Simulation summary

* 5-layer stack of WSe2 in AbA BcB CaC BcB CbC stacking, stacking written from the bottom layer up, anion sites capitalized: HSE06 on r²SCAN+rVV10 geometries (remark: not checked against measurements) conduction band minimum relative to the vacuum above (at 0.53 of the way from Γ to K) -3.589 eV, share of the conduction band minimum on layer 1 from the bottom 11 %, share of the conduction band minimum on layer 2 from the bottom 22 %, share of the conduction band minimum on layer 3 from the bottom 24 %, share of the conduction band minimum on layer 4 from the bottom 29 %, share of the conduction band minimum on layer 5 from the bottom 14 %
* stack of 5 WS2 monolayers arranged as AbA CaC AcA CaC AbA, stacking written from the bottom layer up, anion sites capitalized: rev-vdW-DF2 with spin-orbit coupling (remark: not checked against measurements) conduction band minimum relative to the vacuum above (at 0.53 of the way from Γ to K) -4.424 eV, share of the conduction band minimum on layer 1 from the bottom 9 %, share of the conduction band minimum on layer 2 from the bottom 31 %, share of the conduction band minimum on layer 3 from the bottom 20 %, share of the conduction band minimum on layer 4 from the bottom 31 %, share of the conduction band minimum on layer 5 from the bottom 9 %
* 5-layer stack of BN in Ab Bc Ca Ab Bc stacking, stacking written from the bottom layer up, anion sites capitalized: r²SCAN+rVV10 (remark: not checked against measurements) conduction band minimum relative to the vacuum above (at M) -1.068 eV, share of the conduction band minimum on layer 1 from the bottom 2 %, share of the conduction band minimum on layer 2 from the bottom 8 %, share of the conduction band minimum on layer 3 from the bottom 24 %, share of the conduction band minimum on layer 4 from the bottom 39 %, share of the conduction band minimum on layer 5 from the bottom 27 %
* a 5-layer stack of MoS2 in AbA CaC BcB CbC BaB stacking, sites lettered from the bottom, anions in capitals: rev-vdW-DF2 with spin-orbit coupling (remark: not checked against measurements) conduction band minimum relative to the vacuum above (at 0.53 of the way from Γ to K) -4.638 eV, share of the conduction band minimum on layer 1 from the bottom 4 %, share of the conduction band minimum on layer 2 from the bottom 18 %, share of the conduction band minimum on layer 3 from the bottom 44 %, share of the conduction band minimum on layer 4 from the bottom 28 %, share of the conduction band minimum on layer 5 from the bottom 6 %